OH-terminated amorphous HfO$_2$ (6.7 OH nm⁻²), reaction CF3C2H4SH → C3H4F3S* + H* (by S-H scission), 10 Pa gas pressure, 1.19 nm² cell by transition-state theory on optB88-vdW//r2SCAN+rVV10 (remark: r2SCAN+rVV10 missed its lab check on sticking probabilities; one patch of a glass that a learned potential made; with estimated vibrations) → lg(k/s⁻¹) for the reaction starting from the adsorbed state, 250 °C 12.3
Mg(EtCp)2 adsorbed on α-cristobalite SiO2(101) with 4.9 single silanols per nm², molecular adsorption, coverage 0.61 nm⁻² by r2SCAN+rVV10 → closest bonding distance of adsorbate Mg to surface O 2.22 Å, largest adsorption-induced change in Mg-C bond length 0.153 Å
Si dangling bond, Si_3 backbonds, near the SiO$_2$/Si$_{0.75}$Ge$_{0.25}$(001) interface with Si$_{0.75}$Ge$_{0.25}$ pseudomorphic to Si, 0.8 Å into the Si0.75Ge0.25 from interface 2, total charge 0, reaction: Si-H → bare Si + H in a nearby bond by HISS (remark: one path at one site in one model; the products have a lower arrangement; the same calculation in HSE06 missed its lab check) → reaction energy 2.10 eV
otherwise H-terminated Si(110), band of the antisymmetric Si-H stretch of SiH3 bonded to Ge (one mode per cell) at the reacting site before the step SiH3* → SiH* + H2(g) (at two bonded surface atoms (Ge-SiH3 and Ge-H)), slab model with a cell area of 1.3 nm² by rev-vdW-DF2 → bond length averaged over the stretching bonds 1.498 Å